Computed values

aqueous [Fe(CN)3(H2O)3] complex, octahedral, doublet, ligand bound by 3 C; ligand, in any protonation state: cyanide by B3LYP-D4/C-PCM with no outer waters -> shortest Fe–C(ligand) bond length 1.912 Å, longest bond length from Fe to the ligand's C 1.918 Å, d_min(Fe–OH2) 2.011 Å, max. iron–water bond length r(Fe–Ow) 2.019 Å